{"formula": "anatase (TiO2)", "case": "point defect Cu_Ti, charge -1, spin 1, about D2d symmetry, nucleus: Ti with 6 O at 1.90 to 2.01 Å, 3.01 Å from the atom with the most spin, mean of 4 alike", "xc": "r²SCAN on HSE06 geometries", "remark": "not checked against measurements", "nuclear quadrupole coupling constant C_Q of ⁴⁷Ti [MHz]": -6.88}